Simulation summary

crystal  space group  system  method  remark  result
SiO₂ on the (001) surface of Si₀.₅Ge₀.₅ constrained in plane to the silicon lattice  -  O atom (bonded to 1 H at 1.05 Å and 2 Si at 1.72 to 1.73 Å; bonded to the added H; 4.2 Å into the amorphous SiO2 from the interface) at interstitial H (charge +1; 4.8 Å into the amorphous SiO2 from the interface) in a stack  r2SCAN ΔSCF on HSE06 geometries  atoms' shifts narrowly missed their lab check; one small model of the interface; the alloy is an ordered stand-in  core-level O 1s binding-energy shift (relative to the mean line inside the amorphous SiO2 without the defect) 2.87 eV
amorphous HfO₂ surface at a coverage of 6.7 OH per nm²  -  O atom (bonded to H and C, and to Hf of the surface) of intact adsorbed EtOH, adsorbed at an areal density of 0.84/nm²  HSE06 ΔSCF on r2SCAN+rVV10 geometries  not checked against measurements; one small patch, and a learned potential made the glass  core-level O 1s binding-energy shift (relative to O bonded to H and C in gaseous EtOH) -0.69 eV
MIM structure with a monoclinic HfO₂(010) dielectric, TiN(001) electrodes and 3.7 × 10¹⁴ cm⁻² of excess O  -  O atom (bonded to 1 Nb at 1.94 Å and 2 Hf at 2.05 to 2.24 Å; bonded to the added Nb; 4.3 Å into the monoclinic HfO2(010) from the electrode's outer plane) at Nb on Hf's site (2.9 Å into the monoclinic HfO2(010) from the electrode's outer plane) in a stack  r2SCAN ΔSCF  atoms' shifts narrowly missed their lab check; one small model of the interface  core-level O 1s binding-energy shift (relative to the same atom without the defect) -0.01 eV
SiO₂/4H-SiC (polar faces)  -  O atom (bonded to 2 Si at 1.60 to 1.64 Å with an angle of 143°; 3.0 Å from the defect's centre; 1.7 Å into the amorphous SiO2 from the interface at the C face (000-1) of 4H-SiC) at interstitial H (charge +1; at the interface at the C face (000-1) of 4H-SiC) in a stack  HSE06 ΔSCF  atoms' shifts narrowly missed their lab check; one small model of the interface  core-level O 1s binding-energy shift (relative to the same atom without the defect) 0.84 eV
a-ZrO₂-coated a-Al₂O₃  -  O atom (bonded to 3 Al at 1.75 to 2.04 Å; 3.5 Å from the defect's centre; 3.3 Å into the amorphous Al2O3 from the interface) at interstitial H (charge -1; 2.0 Å into the amorphous Al2O3 from the interface) in a stack  PBEsol ΔSCF on HSE06 geometries  atoms' shifts narrowly missed their lab check; one small model of the interface; includes a wider rearrangement of the stack; includes this model's interface dipole  core-level O 1s binding-energy shift (relative to the mean line inside the amorphous ZrO2 without the defect) 0.47 eV; initial-state part of the O 1s shift (relative to the mean line inside the amorphous ZrO2 without the defect) -0.74 eV; final-state (screening) part of the O 1s shift (relative to the mean line inside the amorphous ZrO2 without the defect) 1.21 eV
dried amorphous SiO₂ surface with strained, exposed Si and a free OH density of 1.4 nm⁻²  -  O atom (in OH; bonded to H, and to Si of the surface; accepting an H bond from O, donating an H bond to O) of reacted H2O (split into OH (on Si) and H (on O)), adsorbed at an areal density of 0.69/nm²  r2SCAN ΔSCF on r2SCAN+rVV10 geometries  not checked against measurements; one small patch, and a learned potential made the glass; the surface is metastable, as it has a lower form; other products may be lower  core-level O 1s binding-energy shift (relative to O bonded to 2 H in gaseous H2O) -1.03 eV; initial-state part of the O 1s shift (relative to O bonded to 2 H in gaseous H2O) 0.87 eV; final-state (screening) part of the O 1s shift (relative to O bonded to 2 H in gaseous H2O) -1.90 eV
zircon-type HfSiO₄  -  O vacancy, charge +2, atom: O with 2 Si at 1.65 to 1.76 Å and 1 Hf at 2.29 Å, 4.2 Å from the defect  PBEsol ΔSCF on r2SCAN geometries  such values missed their lab check  core-level O 1s binding-energy shift (relative to the perfect crystal) 1.69 eV
ordered Hf₀.₅Zr₀.₅O₂  Pc, No. 7  Ga substitutional on Hf, polar orthorhombic phase, Hf and Zr in alternate (001) planes, charge -1, atom: O with 1 Hf at 2.03 Å and 2 Zr at 2.03 to 2.14 Å, 2.7 Å from the defect  r2SCAN ΔSCF  such values missed their lab check  core-level O 1s binding-energy shift (relative to the same site in the perfect crystal) -0.63 eV; core-level O 1s binding-energy shift (relative to the mean over O's sites in the perfect crystal) -0.41 eV; initial-state part of the O 1s shift (relative to the same site in the perfect crystal) -0.63 eV; final-state (screening) part of the O 1s shift (relative to the same site in the perfect crystal) 0.00 eV
unfunctionalized (0001) face of hexagonal La₂O₃  -  surface O atom (bonded to 3 La; level with the surface's top heavy atom; one of 9 alike)  PBEsol ΔSCF on r2SCAN+rVV10 geometries  its lab check passed, but had no case like this; the substrate's O line converged slowly; a little less sure, as it converged slowly  core-level O 1s binding-energy shift (relative to the substrate's own line) -0.06 eV
SiO₂/Si(111) interface  -  O atom (bonded to 1 H at 0.98 Å and 2 Si at 1.74 Å; bonded to the added H; 5.2 Å into the amorphous SiO2 from the interface) at interstitial H (charge +1; 5.1 Å into the amorphous SiO2 from the interface) in a stack  r2SCAN ΔSCF on HSE06 geometries  atoms' shifts narrowly missed their lab check; one small model of the interface; a final state kept from drawing electrons into an empty level  core-level O 1s binding-energy shift (relative to the mean line inside the amorphous SiO2 without the defect) 4.07 eV
a-InGaZnO₄ obtained at a quenching rate of 3 K ps⁻¹  -  O atom (of a hydroxyl; neighbours In at 2.17 Å (which has 6 O), In at 2.18 Å (6 O), In at 2.37 Å (4 O); H at 0.990 Å; 0.99 Å from the defect) at interstitial H (charge -1; as a hydroxyl; nearest metals Zn at 2.2 Å, In at 2.6 Å, Ga at 2.6 Å, In at 2.7 Å and In at 2.8 Å)  LAK ΔSCF on r2SCAN geometries  a learned potential made the glass; metals trap two of the electrons, and in HSE06 such forms are almost never as stable as charge +1; includes a lasting rearrangement of the glass; without the cell's charged background, about 0.2 eV higher per unit of positive charge  core-level O 1s binding-energy shift (relative to its element's mean in the defect-free film) 1.33 eV
a-Al₂O₃-coated a-In₃GaZn₂O₈  -  O atom (bonded to 3 Al at 1.73 to 1.89 Å; 2.9 Å from the defect's centre; 3.2 Å into the amorphous Al2O3 from the interface) at an O vacancy with added N (charge -1; 5.3 Å into the amorphous Al2O3 from the interface) in a stack  r2SCAN ΔSCF on HSE06 geometries  atoms' shifts narrowly missed their lab check; one small model of the interface  core-level O 1s binding-energy shift (relative to the same atom without the defect) -0.47 eV
a-InGaZnO (In:Ga:Zn = 3:1:2)  -  O atom (neighbours Ga at 2.02 Å (which has 6 O), In at 2.17 Å (6 O), In at 2.19 Å (6 O), In at 2.22 Å (6 O)), pristine, quenched model 3  LAK ΔSCF on r2SCAN geometries  not checked against measurements; a learned potential made the glass  core-level O 1s binding-energy shift (relative to its element's mean in the defect-free film) -0.40 eV
HfO₂-on-SiO₂ dielectric stack on the (001) surface of silicon  -  O atom (bonded to 2 Si at 1.64 to 1.67 Å with an angle of 141°; 3.4 Å from the defect's centre; 1.0 Å into the amorphous SiO2 from the Si/SiO2 interface at the channel's upper face) at a Si dangling bond (backed by three Si) (charge 0; spin moment 1 μB; 0.6 Å into the Si from the Si/SiO2 interface at the channel's upper face) in a stack  r2SCAN ΔSCF on HSE06 geometries  atoms' shifts narrowly missed their lab check; one small model of the interface; the mean of any spin-split line  core-level O 1s binding-energy shift (relative to the same atom without the defect) -0.02 eV
Mo(110)–amorphous Al₂O₃–Mo(110) junction with O added at an areal density of 6.2 nm⁻²  -  O atom (bonded to 3 Al at 1.74 to 1.92 Å; 3.1 Å from the defect's centre; 3.5 Å into the amorphous Al2O3 from the electrode's outer plane) at interstitial N (1.3 Å outside the electrode's outer plane) in a stack  r2SCAN ΔSCF  atoms' shifts narrowly missed their lab check; one small model of the interface; the stack has a lower, rebuilt form; includes a wider rearrangement of the stack; the shift's zero is unsure by a few tenths of an eV  core-level O 1s binding-energy shift (relative to the mean line 3 to 5.5 Å from the metal in the amorphous Al2O3 without the defect) -0.37 eV
bare Si(100), with buckled dimers (p(2×2))  -  O atom (bonded to C, and to Si of the surface) of intact adsorbed CF3COOH, coverage 0.85 per nm²  r2SCAN ΔSCF on r2SCAN+rVV10 geometries  not checked against measurements; at best metastable, as a reacted form is lower  core-level O 1s binding-energy shift (relative to O bonded to C in gaseous CF3COOH) -2.90 eV; initial-state part of the O 1s shift (relative to O bonded to C in gaseous CF3COOH) 0.01 eV; final-state (screening) part of the O 1s shift (relative to O bonded to C in gaseous CF3COOH) -2.91 eV
W(110)–amorphous Al₂O₃–W(110) junction with O added at an areal density of 6.2 nm⁻²  -  O atom (bonded to 3 W at 2.04 to 2.20 Å; 1.3 Å outside the electrode's outer plane) in a stack  LAK ΔSCF on r2SCAN geometries  atoms' shifts narrowly missed their lab check; one small model of the interface; the stack has a lower, rebuilt form; the shift's zero is unsure by a few tenths of an eV  core-level O 1s binding-energy shift (relative to the mean line 3 to 5.5 Å from the metal in the amorphous Al2O3) -1.48 eV
amorphous In-Ga-Zn oxide (In:Ga:Zn = 10:1:1)  -  O atom (of a hydroxyl; neighbours In at 2.11 Å (which has 6 O), In at 2.14 Å (6 O); H at 0.983 Å; 0.98 Å from the defect) at interstitial H (charge -1; as a hydroxyl; nearest metals In at 2.6 Å, Ga at 2.7 Å, In at 2.7 Å, In at 3.1 Å and Zn at 3.2 Å)  LAK ΔSCF on r2SCAN geometries  a learned potential made the glass; metals trap two of the electrons, and in HSE06 such forms are almost never as stable as charge +1; includes a lasting rearrangement of the glass; without the cell's charged background, about 0.2 eV higher per unit of positive charge  core-level O 1s binding-energy shift (relative to its element's mean in the defect-free film) 2.03 eV
clean InP(110) slab  -  O atom (bonded to P and 2 In of the surface) of reacted O3 (split into 3 × O (on In and P)), adsorbed at an areal density of 0.68/nm²  HSE06 ΔSCF on r2SCAN+rVV10 geometries  not checked against measurements; other products may be lower  core-level O 1s binding-energy shift (relative to O bonded to O in gaseous O3) -6.13 eV
amorphous In-Zn-O with In:Zn = 1:3  -  O atom (of those within 4 Å) whose 1s level changes most at an O vacancy holding two H (charge 0)  r2SCAN ΔSCF  not checked against measurements; a learned potential made the glass; some sites include a lasting rearrangement of the glass  core-level O 1s binding-energy shift (relative to its element's mean in the defect-free film, mean over 4 sites) -0.16 eV; core-level O 1s binding-energy shift (relative to its element's mean in the defect-free film, lowest of 4 sites) -0.41 eV; core-level O 1s binding-energy shift (relative to its element's mean in the defect-free film, highest of 4 sites) 0.07 eV; scatter (1σ) of the core-level O 1s binding-energy shift (over 4 sites) 0.25 eV
a-HfO₂-coated a-In₃GaZn₂O₈  -  O atom (bonded to 4 Hf at 2.03 to 2.32 Å; 2.5 Å from the defect's centre; 3.3 Å into the amorphous HfO2 from the interface) at an O vacancy (charge 0; 4.4 Å into the amorphous HfO2 from the interface) in a stack  HSE06 ΔSCF  atoms' shifts narrowly missed their lab check; one small model of the interface  core-level O 1s binding-energy shift (relative to the same atom without the defect) 0.03 eV
amorphous In-Ga-Zn oxide (In:Ga:Zn = 4:1:1)  -  O atom (neighbours Ga at 1.86 Å (which has 4 O), Ga at 1.90 Å (4 O), In at 2.19 Å (5 O); 2.61 Å from the defect) at interstitial H (charge -1; as H on metal; nearest metals Zn at 1.7 Å, Ga at 1.7 Å, Zn at 2.3 Å, Zn at 2.7 Å and Ga at 3.1 Å)  HSE06 ΔSCF on r2SCAN geometries  not checked against measurements; a learned potential made the glass; usually not the lowest form at this charge; without the cell's charged background, about 0.2 eV higher per unit of positive charge  core-level O 1s binding-energy shift (relative to its element's mean in the defect-free film) 0.34 eV
amorphous In-Ga-Zn oxide (In:Ga:Zn = 4:2:3)  -  O atom (neighbours Zn at 2.02 Å (which has 4 O), Zn at 2.04 Å (5 O), In at 2.09 Å (5 O), In at 2.25 Å (6 O); 3.93 Å from the defect) at interstitial H (charge -1; as H on metal; nearest metals In at 1.8 Å, Ga at 2.3 Å, Ga at 2.7 Å, Zn at 2.8 Å and Zn at 3.0 Å)  HSE06 ΔSCF on r2SCAN geometries  not checked against measurements; a learned potential made the glass; usually not the lowest form at this charge; without the cell's charged background, about 0.2 eV higher per unit of positive charge  core-level O 1s binding-energy shift (relative to its element's mean in the defect-free film) -0.33 eV
amorphous Al₂O₃ surface at a coverage of 7.2 OH per nm²  -  O atom (bonded to H and C; accepting an H bond from O, donating an H bond to O) of intact adsorbed acetylacetone (enol), adsorbed at an areal density of 0.90/nm²  r2SCAN ΔSCF on r2SCAN+rVV10 geometries  not checked against measurements; one small patch, and a learned potential made the glass; the surface is metastable, as it has a lower form  core-level O 1s binding-energy shift (relative to O bonded to H and C in gaseous Hacac) 0.60 eV; initial-state part of the O 1s shift (relative to O bonded to H and C in gaseous Hacac) 1.49 eV; final-state (screening) part of the O 1s shift (relative to O bonded to H and C in gaseous Hacac) -0.89 eV
bare Ir(111)  -  O atom (bonded to N) of intact adsorbed NO, coverage 0.98 per nm²  RPBE ΔSCF on r2SCAN+rVV10 geometries  not checked against measurements  core-level O 1s binding-energy shift (relative to O bonded to 2 H in gaseous H2O, after adding the adsorbate-free surface's work function) -4.01 eV
amorphous In-Ga-Zn oxide (In:Ga:Zn = 1:3:2)  -  O atom (neighbours Ga at 1.89 Å (which has 3 O), Zn at 2.02 Å (4 O), Zn at 2.04 Å (4 O), In at 2.26 Å (6 O); 2.75 Å from the defect) at interstitial H (charge -1; as H on metal; nearest metals Ga at 1.6 Å, Ga at 2.5 Å, Zn at 2.8 Å, Zn at 2.9 Å and Zn at 3.4 Å)  r2SCAN ΔSCF  not checked against measurements; a learned potential made the glass; usually not the lowest form at this charge; includes a lasting rearrangement of the glass; without the cell's charged background, about 0.2 eV higher per unit of positive charge  core-level O 1s binding-energy shift (relative to its element's mean in the defect-free film) -0.04 eV
clean Ru(0001) surface  -  O atom (in C3NiO3; bonded to C; O-C 1.14 Å) of the adsorbed product of the step Ni(CO)4 → Ni(CO)3* + CO*, adsorbed at an areal density of 0.99/nm²  PBEsol ΔSCF on r2SCAN+rVV10 geometries  not checked against measurements; the product may have lower forms  core-level O 1s binding-energy shift (relative to O bonded to C in gaseous Ni(CO)4, after adding the adsorbate-free surface's work function) -2.76 eV
a-InGaZnO (In:Ga:Zn = 3:2:1)  -  O atom (neighbours Ga at 1.80 Å (which has 4 O), In at 2.13 Å (6 O), In at 2.23 Å (5 O), Zn at 2.36 Å (4 O); 2.6 Å from the defect) at an O vacancy holding two H (charge 0; as two H on metals; the missing O was bonded to 2 In and 1 Zn; nearest metals In at 2.0 Å, Zn at 2.3 Å, In at 2.4 Å, Ga at 2.8 Å and Ga at 3.4 Å)  LAK ΔSCF on r2SCAN geometries  not checked against measurements; a learned potential made the glass  core-level O 1s binding-energy shift (relative to its element's mean in the defect-free film) 0.04 eV
amorphous In2O3  -  O atom (neighbours In at 2.08 Å (which has 6 O), In at 2.13 Å (6 O), In at 2.27 Å (5 O), In at 2.29 Å (6 O)), defect-free, quenched sample 4  r2SCAN ΔSCF  not checked against measurements; a learned potential made the glass  core-level O 1s binding-energy shift (relative to its element's mean in the defect-free film) 0.16 eV
monoclinic ZrO₂  P2₁/c, No. 14  H-Cl pair (Hᵢ–Cl_O), charge +2, on the O site with 3 Zr at 2.05 to 2.16 Å, atom: O with 1 H at 0.98 Å, 3 Zr at 2.25 to 2.28 Å, 2 O at 2.57 to 2.72 Å and 1 Cl at 2.64 Å, 1.0 Å from the defect  PBEsol ΔSCF on r2SCAN geometries  such values missed their lab check  core-level O 1s binding-energy shift (relative to the same site in the perfect crystal) 2.17 eV; core-level O 1s binding-energy shift (relative to the mean over O's sites in the perfect crystal) 1.95 eV
a-Al₂O₃-coated a-InGaZnO₄  -  O atom (bonded to 1 H at 0.97 Å, 1 Ga at 1.86 Å and 1 Al at 2.06 Å; bonded to the added H; 0.7 Å into the amorphous InGaZnO4 from the interface) at an O vacancy with added 2 H (charge +4; 1.8 Å into the amorphous InGaZnO4 from the interface) in a stack  HSE06 ΔSCF  atoms' shifts narrowly missed their lab check; one small model of the interface; includes a wider rearrangement of the stack; atoms move off their sites; the passivant doesn't stay bonded at the defect; the defect has rebonded away from its first site  core-level O 1s binding-energy shift (relative to the mean line inside the amorphous InGaZnO4 without the defect) 3.08 eV
amorphous In-Ga-O with In:Ga = 3:1  -  O atom (of a hydroxyl; neighbours In at 2.23 Å (which has 6 O), In at 2.25 Å (6 O), In at 2.36 Å (6 O); H at 0.989 Å; 0.99 Å from the defect) at interstitial H (charge +1; as a hydroxyl; nearest metals In at 2.6 Å, In at 2.7 Å, In at 2.8 Å, In at 2.9 Å and In at 3.0 Å)  r2SCAN ΔSCF  a learned potential made the glass; includes a lasting rearrangement of the glass; without the cell's charged background, about 0.2 eV higher per unit of positive charge  core-level O 1s binding-energy shift (relative to its element's mean in the defect-free film) 1.16 eV